Computed values

[HSE06] BT4 (BaTi4O9) in No. 59: energy of formation = -3.23 eV/atom
[HSEsol] Cs14TlAg7In6Cl42 in No. 148: energy of formation = -1.53 eV/atom